Calculated properties

Compound  Symmetry  Case  Method  Surface energy [J/m2]
cerium cobalt germanide CeCo₂Ge₂  I4/mmm  (103) slab, outermost layer Co, subsurface Ge  r²SCAN  1.31
intermetallic Cu₂HfIn  Fm3̄m  (110) slab, outermost layer Cu₂HfIn, subsurface Cu₂HfIn  r²SCAN  1.57
CoSi₃P₃  P2₁  (001) slab, outermost layer Si, subsurface SiP  r²SCAN  1.46
SnSi₂O₆  C2/c  (110) slab, outermost layer O, subsurface SnO  r²SCAN  1.09
Ba2Yb(BO3)2Cl  P21/m  (001) surface, ending in Ba over Cl  r²SCAN  0.36
LiHSO4  P21/c  (100) surface, ending in H over O and S  r²SCAN+rVV10  0.30
NaCaBe2(BO3)2F  Cc  (010) surface, ending in Be2O (out of Be2B2O2) over F, O, O, B2O (out of Be2B2O2) and O  r²SCAN  1.10
yttrium palladium silicide Y₂Pd₅Si₂  P4/mmm  (001) slab, outermost layer half a layer of Y, subsurface Si  r²SCAN  1.72